chalcopyrite AgAlS2 [I-42d] by PET-OMAD-S (machine-learned potential) → elastic constant C44 20.34 GPa, highest zone-centre vibration of the computed cell 432.3 cm⁻¹, Poisson's ratio (Hill average) 0.381, longitudinal speed of sound in a polycrystal 4.905 km/s, transverse speed of sound in a polycrystal 2.155 km/s, elastic Debye temperature 263.8 K
hexagonal titanium diboride, under an applied pressure of 7.5 GPa by PET-OMAD-S (machine-learned potential) → elastic constant C44 261.3 GPa, Poisson's ratio (Hill average) 0.129, longitudinal speed of sound in a polycrystal 11.53 km/s, transverse speed of sound in a polycrystal 7.525 km/s, elastic Debye temperature 1221 K [observed: TiB2 (P6/mmm) at ambient pressure: C44 = 250 GPa (single crystal), Poisson's ratio = 0.11 (ceramic, hot pressed), longitudinal speed of sound = 11.23 km/s (ceramic, hot pressed, 98.9% TiB2, 1% void fraction), transverse speed of sound = 7.32 km/s (ceramic, density 4.48 g/cm3), Debye temperature = 1010 K]